Simulation summary

| crystal | space group | case | method | result | observed |
|---|---|---|---|---|---|
| RbNb₃O₈ | P2₁/m | - | HSE06 hybrid DFT | calculated bandgap energy 4.86 eV | - |
| MgCrRhS4 | Imma | - | HSE06 hybrid DFT | calculated bandgap energy 2.08 eV | - |
| CsRbMgGeTe₄ | C2 | - | r2SCAN meta-GGA | electronic contribution to the dielectric constant from r2SCAN 5.19 | - |
| CsYCd2Te4 | C2/m | bands: hse06, direction: fastest, kelvin: 300, field: 100, length: 50 | ensemble Monte Carlo (on r2SCAN's valleys corrected by HSE06) | electron drift velocity v_d at E = 100 kV/cm 0.28 10⁷ cm/s; ensemble-averaged electron energy at a field strength of 100 kV/cm 0.074 eV; electron v_avg from x = 0 to 50 nm under an applied field of 100 kV/cm 0.28 10⁷ cm/s; μ_e along the field (Monte Carlo) 38 cm²/(V s) | - |
| SrTeO₃ | Pbcn | - | r2SCANh | net magnetic moment μ 0.00 μ_B/atom | - |
| V₃RhN | Pm3̄m | - | r2SCAN meta-GGA | shear modulus G 113 GPa; Young's modulus E 294 GPa | - |
| X2-Lu2SiO5 | C2/c | - | r2SCAN meta-GGA | lattice contribution to the thermal conductivity along a at 300 K (Boltzmann transport, r2SCAN functional) 3.66 W/m·K; κ_lat,b (300 K, BTE, r2SCAN) 3.71 W/m·K; phonon thermal conductivity along the c axis at 300 K from r2SCAN Boltzmann transport calculations 3.40 W/m·K; thermal-conductivity-weighted median phonon mean free path at 300 K from r2SCAN BTE calculations 35.4 nm; r2SCAN-BTE orientationally averaged lattice thermal conductivity at 300 K in the isotopically pure limit 3.53 W/m·K; relative weight of four-phonon processes in the scattering of heat-conducting phonons at 300 K (r2SCAN Boltzmann transport) 6.7 % | thermal conductivity 5.3 W/(m K) (monoclinic C, single crystal) |
| Sc₂Se₃ | R3̄c | - | r2SCAN meta-GGA | formation enthalpy -1.92 eV per atom | - |
| Cu₁₃Al₂SnS₁₆ (2 1 1) | I4̄2m | - | r2SCAN meta-GGA | surface energy σ 0.60 J m-2 | - |
| ordered In₀.₇₅GaAl₀.₂₅Se₃S₂ | P1 | - | a fit to the RPA's screening (on r2SCAN's bands) | range-separation parameter of the model dielectric function 1.19 Å⁻¹ | - |
| CrB₄ (1 1 0) | Immm | ISPIN = 1 | r2SCAN meta-GGA | vacuum work function 5.33 eV | - |
| Se8S | C2 | - | phonons at Γ and the response to a field (r2SCAN+rVV10) | ε_static as supplied to AMSET 11.0; effective POP energy 15 meV | - |
| MgTiNi₂Bi₂ | I4̄2d | temperature: 300 | r2SCAN meta-GGA | r2SCAN-BTE phonon thermal conductivity at 300 K, maximised over all directions 6.98 W/m·K; r2SCAN-BTE orientationally averaged lattice thermal conductivity at 300 K in the isotopically pure limit 6.90 W/m·K; relative weight of four-phonon processes in the scattering of heat-conducting phonons at 300 K (r2SCAN Boltzmann transport) 5.0 %; thermal-conductivity-weighted median phonon mean free path at 300 K from r2SCAN BTE calculations 61.7 nm; lattice contribution to the thermal conductivity along a at 300 K (Boltzmann transport, r2SCAN functional) 6.98 W/m·K; κ_lat,b (300 K, BTE, r2SCAN) 6.98 W/m·K | - |
| Na₃Te₂I | P6₃/mmc | - | r2SCAN+rVV10 | volume 32.4 Å³/atom | - |
| NaBiFeTaO6 | R3 | - | HSE06, on the structure from r2SCAN+U | ion-clamped dielectric constant 5.02 | - |
| Li2BeF4 | Cmcm | - | r2SCAN meta-GGA | shear modulus G 32 GPa; Young's modulus E 83 GPa | - |
| ScSbS₃ | Pnma | - | r2SCANh | net magnetic moment μ 0.00 μ_B/atom | - |
| HNO3 | Cm | - | r2SCAN+rVV10 | volume 10.3 Å³/atom | - |
| 2H-BaNiO₃ | - | temperature: 600, bands: hse06, carriers: electrons, doping: 19 | perturbation theory (r2SCAN+U) | AMSET input high-frequency relative permittivity 5.5 | - |
| Be₂SiAs₂Te | I4̄m2 | - | r2SCAN+rVV10 | density 4.51 g/cm^3; formation energy with respect to competing phases 17 meV atom⁻¹; cohesive energy (E_coh) 3.87 eV per atom | - |
| Ba₂La₄CuPtO₁₀ | Cmmm | - | r2SCAN+U | r2SCAN+U BTE phonon MFP at 50% thermal conductivity accumulation at 300 K 10.6 nm; 4-phonon to total scattering rate ratio τ_4ph⁻¹/τ_tot⁻¹ for heat-carrying modes (phonon BTE, r2SCAN+U, 300 K) 10.8 % | - |
| Ag₆Cd₃Sb₄Se₉S₃ | R3 | - | r2SCAN meta-GGA | calculated bandgap energy 1.09 eV | - |
| Sr₂AlSiO₆ | Fm3̄m | - | G0W0 from r2SCAN | reduction in band dispersion at E_F by G₀W₀ corrections to r²SCAN 12 %; occupied quasiparticle bandwidth from one-shot GW on r2SCAN 10.15 eV; G_0W_0(r²SCAN) QP spectral weight Z at the Fermi energy 0.49 | - |
| Cs₂Ag₂Cu₂TaVTe₈ | P1 | - | r2SCAN+rVV10 | formation enthalpy -0.52 eV per atom | - |